{"formula": "bare TiN(100) slab", "case": "reaction MoOCl4 → MoOCl3* + Cl* at a full inhibitor layer of aniline (bound by aniline → C6H6N* + ½ H2; 4.5 per nm²), supercell area of 1.78 nm²", "xc": "r2SCAN+rVV10", "remark": "not checked against measurements; an unconfirmed saddle; its electronic state is in doubt; the adsorbed precursor is ionized, so this holds only at about one per cell; the top may be a constrained point on the way into the layer", "barrier height measured from the adsorbed state [eV]": 0.89}
{"formula": "pristine Ru(0001)", "case": "reaction Mo(MeCp)(CO)2(NO) → Mo(MeCp)(CO)2* + NO* (Mo(MeCp)(CO)2(NO) = dicarbonyl(methylcyclopentadienyl)(nitrosyl)molybdenum), supercell area of 1.01 nm²", "xc": "rev-vdW-DF2//r2SCAN+rVV10", "remark": "r2SCAN+rVV10 missed its lab check on barriers", "barrier height measured from the adsorbed state [eV]": 0.65, "E_TS − E(separated reactants) [eV]": -3.63}
{"formula": "β-Si3N4(0001) with 6.0 NH2 and 6.0 NH per nm²", "case": "reaction N-H* + Hf(NMe2)4 → N-Hf(NMe2)3* + HNMe2 (first ligand exchange), 1.50 nm² cell", "xc": "HSE06-D3(BJ)//r2SCAN+rVV10", "remark": "r2SCAN+rVV10 missed its lab check on barriers", "ΔE‡ (from the adsorbed state) [eV]": 0.75, "saddle-point energy relative to the separated reactants [eV]": -0.20, "reverse barrier from the adsorbed products [eV]": 0.59, "overall energy barrier including desorption (largest rise from any state to a later one) [eV]": 0.75}
{"formula": "pristine Cu(100) surface", "case": "etch step HF(g) → F (on 2 Cu) + H (on 2 Cu) (HF breaking its H-F bond), cell area 1.01 nm²", "xc": "RPBE//r2SCAN+rVV10", "remark": "not checked against measurements", "barrier height measured from the adsorbed state [eV]": 0.78, "transition-state energy vs. reactants at infinite separation [eV]": 0.81, "transition-state energy relative to the final state, E_TS − E_FS [eV]": 0.76, "effective activation energy E_a,eff (largest uphill climb from any state to a later one) [eV]": 0.81}
{"formula": "silicon-rich hydrogenated amorphous silicon nitride (SiN:H) with 13% H (modelled as Si52N56H16)", "case": "reaction Si-N + H2O → Si-OH + H-N of one molecule with one Si-N bond, at one 1.81 Å bond picked for a low product, with the attacked Si bonded to 1 H, 2 N and 1 Si, and the leaving N to 3 Si at angles of 107° and 133° to the bond", "xc": "PBE0-D3(BJ) on r2SCAN+rVV10 geometries", "remark": "barely checked against measurements; the glass is a bond-switching model; probably about 0.2 eV too low, to judge by coupled cluster on molecules", "activation energy relative to the molecule's lowest-energy state next to the bond [eV]": 1.01}
{"formula": "clean InN(0001) 2x2, In adatom model", "case": "reaction H2O(g) → OH* + H* (dissociative adsorption; OH goes to the In rest atom and H to the In adatom) at an adatom and the nearest rest atom (bare In and bare In), surface supercell of 1.30 nm²", "xc": "RPBE//r2SCAN+rVV10", "remark": "r2SCAN+rVV10 missed its lab check on barriers", "ΔE‡ (from the adsorbed state) [eV]": 0.93, "reverse barrier height E_b,rev [eV]": 1.56}
{"formula": "clean 2×1 surface of pseudomorphic Si₀.₇₅Ge₀.₂₅(001) with the Si in-plane lattice parameter (in-plane strain −1.0%)", "case": "reaction SiH4(g) → SiH3* + H* (dissociative adsorption) at the two atoms of one dimer (bare Ge and bare Ge), surface supercell of 2.36 nm²", "xc": "RPBE//r2SCAN+rVV10", "remark": "r2SCAN+rVV10 missed its lab check on barriers; one random arrangement of the alloy", "ΔE‡ (from the adsorbed state) [eV]": 0.57, "saddle-point energy relative to the separated reactants [eV]": 0.76, "reverse barrier height E_b,rev [eV]": 1.65, "maximum uphill energy along the reaction pathway, from any state to any later one [eV]": 0.76}
{"formula": "H-terminated Si(001)-(2×1) except at the reaction site", "case": "reaction Ge2H6(g) → GeH3* + GeH3* (dissociative adsorption; GeH3 goes to the Si atom and GeH3 to the As atom) at the two atoms of one dimer (bare Si and bare As), surface supercell of 2.36 nm²", "xc": "rev-vdW-DF2//r2SCAN+rVV10", "remark": "r2SCAN+rVV10 missed its lab check on barriers", "ΔE‡ (from the adsorbed state) [eV]": 0.55, "saddle-point energy relative to the separated reactants [eV]": 0.14, "reverse barrier height E_b,rev [eV]": 0.67, "maximum uphill energy along the reaction pathway, from any state to any later one [eV]": 0.55}
{"formula": "Cu₂O(100) with 5.6×10¹⁴ cm⁻² bridging OH (copper native oxide model)", "case": "reaction O-H* + CoCp2 → O-Co(C5H5)* + CpH (CoCp2 = bis(cyclopentadienyl)cobalt), supercell area of 1.43 nm²", "xc": "rev-vdW-DF2//r2SCAN+rVV10", "remark": "r2SCAN+rVV10 missed its lab check on barriers; a spin crossing wasn't calculated", "barrier height measured from the adsorbed state [eV]": 1.29, "E_TS − E(separated reactants) [eV]": 0.68}
{"formula": "α-cristobalite SiO₂(101), θ(F) = 4.9 nm⁻²", "case": "ligand transfer F* + NbCl5 → Cl* + NbFCl4, which hands Cl to a top Si atom (originally bonded to 3 O and 1 F), cell area 1.63 nm²", "xc": "rev-vdW-DF2//r2SCAN+rVV10", "remark": "r2SCAN+rVV10 missed its lab check on barriers; a higher saddle may lie on the way", "barrier height measured from the adsorbed state [eV]": 1.04, "transition-state energy vs. reactants at infinite separation [eV]": 0.70, "reverse barrier from the adsorbed products [eV]": 0.76, "overall barrier including desorption (largest rise from any state to a later one) [eV]": 1.04}
{"formula": "amorphous Al₂O₃ with 7.2 OH per 100 Å² of surface", "case": "reaction HfI4 → HfI3* + I*, supercell area of 1.11 nm²", "xc": "rev-vdW-DF2//r2SCAN+rVV10", "remark": "r2SCAN+rVV10 missed its lab check on barriers; includes a surface proton's move; one patch of a glass that a learned potential made; other bonds change too; the slab has a lower form", "barrier height measured from the adsorbed state [eV]": 0.23}
{"formula": "hydroxylated m-ZrO₂(-111) with 4.5 bridging OH/nm²", "case": "reaction Mo(CO)6 → Mo(CO)5* + CO, supercell area of 1.33 nm²", "xc": "HSE06-D3(BJ)//r2SCAN+rVV10", "remark": "r2SCAN+rVV10 missed its lab check on barriers", "barrier height measured from the adsorbed state [eV]": 1.07, "E_TS − E(separated reactants) [eV]": 0.25}
{"formula": "Ir(111) with a terrace Cl density of 1.0 per nm²", "case": "etch step *IrCl3 + *Cl → IrCl4(g) (the Ir is an adatom, and takes Cl from the terrace), cell area 1.02 nm²", "xc": "RPBE//r2SCAN+rVV10", "remark": "not checked against measurements", "activation barrier [eV]": 0.55, "reverse barrier from the adsorbed products [eV]": 0.30}
{"formula": "H-covered Ge(001)-2×1", "case": "reaction GaCl3(g) + H* → GaCl2* + HCl(g) (exchange with a surface group; the two bonds swap partners) at a surface Ge atom, 2.56 nm² cell", "xc": "RPBE//r2SCAN+rVV10", "remark": "not checked against measurements; a lower path may exist", "ΔE‡ (from the adsorbed state) [eV]": 1.01, "saddle-point energy relative to the separated reactants [eV]": 1.13, "reverse barrier from the adsorbed products [eV]": 0.75, "overall energy barrier including desorption (largest rise from any state to a later one) [eV]": 1.13}
{"formula": "otherwise H-terminated 4H-SiC(000-1) with bilayer steps", "case": "reaction CH3* + H* → CH4(g) (recombinative desorption) at an atom of a step's edge and the lower terrace's nearest (Si-CH3 and C-H), surface supercell of 2.62 nm²", "xc": "HSE06-D3(BJ)//r2SCAN+rVV10", "remark": "r2SCAN+rVV10 missed its lab check on barriers; a state with two lone dangling bonds may have a lower, spin-polarized form", "activation barrier [eV]": 3.30, "reverse barrier from the adsorbed products [eV]": 0.11, "overall energy barrier including desorption (largest rise from any state to a later one) [eV]": 3.44}
{"formula": "amorphous TiO₂ with 4.1 OH per 100 Å² of surface", "case": "reaction Hf(OiPr)4 → Hf(OiPr)3* + OiPr* (Hf(OiPr)4 = tetraisopropoxohafnium), supercell area of 1.46 nm²", "xc": "r2SCAN+rVV10", "remark": "this method missed its lab check on barriers; a lower path may exist; one patch of a glass that a learned potential made", "barrier height measured from the adsorbed state [eV]": 0.85, "E_TS − E(separated reactants) [eV]": -2.18}
{"formula": "bare TiC(100)", "case": "reaction BuSH → SBu* + H* (by S-H scission; BuSH = butanethiol), 1.21 nm² cell", "xc": "RPBE//r2SCAN+rVV10", "remark": "r2SCAN+rVV10 missed its lab check on barriers", "barrier height measured from the adsorbed state [eV]": 0.41, "E_TS − E(separated reactants) [eV]": 0.51}
{"formula": "amorphous InGaZnO₄ with 6.9×10¹⁴ OH/cm²", "case": "reaction O-Si(OEt)3* + H2O → O-Si(OH)(OEt)2* + EtOH (co-reactant's ligand exchange; following O-H* + Si(OEt)4 → O-Si(OEt)3* + EtOH; the grafted Si is bonded to one O of the surface), surface supercell of 1.16 nm²", "xc": "r2SCAN+rVV10", "remark": "this method missed its lab check on barriers; one patch of a glass that a learned potential made; the barrier may be largely the molecule's release from another site", "ΔE‡ (from the adsorbed state) [eV]": 1.38, "saddle-point energy relative to the separated reactants [eV]": 0.36, "reverse barrier from the adsorbed products [eV]": 0.92}
{"formula": "Si(100)-(2×1), with one H on each dimer atom", "case": "reaction HfCpCl3 → Hf(C5H5)Cl2* + Cl* (opening one of the surface's Si-Si bonds; HfCpCl3 = trichloro(cyclopentadienyl)hafnium), 1.18 nm² cell", "xc": "r2SCAN+rVV10", "remark": "this method missed its lab check on barriers", "barrier height measured from the adsorbed state [eV]": 1.75, "E_TS − E(separated reactants) [eV]": 1.28}
{"formula": "fluorinated β-Ga₂O₃(010) with 11.6×10¹⁴ F/cm²", "case": "ligand transfer F* + SiCl4 → Cl* + SiFCl3, which hands Cl to a top Ga atom (originally bonded to 3 F and 2 O; already with 2 Cl in place of as many F), cell area 1.37 nm²", "xc": "ωB97M-V//r2SCAN+rVV10", "remark": "r2SCAN+rVV10 missed its lab check on barriers; the surface is metastable, as it has a lower form", "barrier height measured from the adsorbed state [eV]": 2.24, "transition-state energy vs. reactants at infinite separation [eV]": 1.52, "overall barrier including desorption (largest rise from any state to a later one) [eV]": 2.24}
{"formula": "GaN (11-20) surface, otherwise clean", "case": "reaction H* + H* → H2(g) (recombinative desorption) at two bonded surface atoms (Ga-H and N-H), surface supercell of 1.14 nm²", "xc": "r2SCAN+rVV10", "remark": "this method missed its lab check on barriers", "activation barrier [eV]": 2.09, "reverse barrier from the adsorbed products [eV]": 1.01}
{"formula": "otherwise clean GaAs(001)-c(4×4)α", "case": "reaction C2H5* → H* + C2H4(g) (β-hydride elimination; the group's β H atom goes to a surface Ga atom that is two bonds from its site) at the two atoms of one dimer (Ga-C2H5 and bare As), the dimer is the middle one of its block, 1.28 nm² cell", "xc": "HSE06-D3(BJ)//r2SCAN+rVV10", "remark": "not checked against measurements; a lower path may exist; its electronic state is in doubt", "activation barrier [eV]": 1.77, "overall energy barrier including desorption (largest rise from any state to a later one) [eV]": 1.85}
{"formula": "clean InN (11-20)", "case": "reaction Sc (adatom) + In (top layer) → Sc (top layer) + In (adatom) (an adatom's exchange into the top layer), surface supercell of 1.40 nm²", "xc": "HSE06-D3(BJ)//r2SCAN+rVV10", "remark": "not checked against measurements; its electronic state is in doubt", "activation barrier relative to an intermediate [eV]": 0.08, "reverse barrier height E_b,rev [eV]": 3.60, "maximum uphill energy along the reaction pathway, from any state to any later one [eV]": 0.08}
{"formula": "Re(0001) with a terrace O density of 3.8 per nm²", "case": "etch step *ReO + *O → ReO2(g) (the Re is an adatom, and takes O from the terrace), cell area 1.05 nm²", "xc": "RPBE//r2SCAN+rVV10", "remark": "not checked against measurements", "activation barrier [eV]": 0.60, "reverse barrier from the adsorbed products [eV]": 0.33}